Simulation summary

SnGeSi2O8 (Pm, No. 6)
functional: LDA
hole mass (harmonic mean over directions): 1.393 m_e